Compound  Symmetry  Theory  Remark  Magnetic moment [μB per atom]  expt.
LiAuCl2  P42/mbc  r²SCANh  -  0.00  -
Na2FeAuAs2  P-4m2  r2SCAN meta-GGA  -  0.00  -
Pt3Ga3Sn4  Im-3m  r2SCAN meta-GGA  -  0.00  -
La2RhPt4Si3  Ibam  r2SCAN meta-GGA  -  0.00  -
EuNi₄Au  F4̄3m  r2SCAN meta-GGA  -  0.76  -
L21 Au₂MnAl  -  r2SCAN meta-GGA  -  1.03  saturation moment per atom 1.05 μB (L21, spontaneous magnetisation at 4.2 or 5 K)
RbB₂O₃F  P321  r2SCAN meta-GGA  -  0.00  -
LaTh4Sb12  Im-3  r2SCAN meta-GGA  -  0.00  -
La₂PdPtGe₆  P4mm  r2SCAN meta-GGA  -  0.00  -
Gd3Pd3Sb2As  P3m1  r2SCAN meta-GGA  -  0.00  -
SrMgPd₃Ge  P6̄m2  r2SCAN meta-GGA  -  0.00  -
Be₂GaC  P3̄m1  r2SCAN meta-GGA  -  0.00  -
Li2Mn2PN  P4mm  r²SCAN+rVV10  -  0.00  -
gadolinium sesquisulfide  I4̄2d  r²SCAN+rVV10  -  0.00  -
Ta2Os5IrB  P4/nmm  GGA-PBE  -  0.00  -
ReCoOs  Ama2  r2SCAN meta-GGA  -  0.00  -
RbMo₂O₆  Cmmm  r2SCAN meta-GGA  -  0.00  -
La₄Cr₃O₆I₆  Pm  r²SCAN+U  the magnetic order is undecided  0.21  -
LiScCl2  P63/mmc  r2SCAN meta-GGA  -  0.00  -
CePtSn  P6̄2m  r2SCAN meta-GGA  the magnetic order is undecided  0.35  -
KFeCuAs2  I-4m2  r2SCAN meta-GGA  -  0.00  -
RbKNaSb  F4̄3m  HSEsol  -  0.00  -
CaBr₂F₈  P4/mcc  BEEF-vdW  -  0.00  -
CoHfF₆  P1̄  r²SCAN+U  -  0.38  -
Ca₃Zn₅Ge  Ima2  r2SCAN meta-GGA  -  0.00  -
Y₂Au₂Zn  Immm  r2SCAN meta-GGA  -  0.00  -
beta-tin Ge  I41/amd  r2SCAN meta-GGA  -  0.00  -
Li₄MnFe₃O₈  C2/m  r²SCAN+U  -  0.00  -
PdGa2Br8  C2/m  r²SCAN+rVV10  -  0.00  -
Ba₂CoO₃I  Cmcm  r²SCAN+U+rVV10  -  0.00  -
Tl3BrCl2  P-3m1  r²SCAN+rVV10  -  0.00  -
Rb₂LiVBr₆  C2/m  r²SCAN+rVV10  the magnetic order is undecided  0.00  -